KSr2GdTe4 (I4/mmm) by r²SCAN+rVV10 → ΔE_f -1.78 eV/atom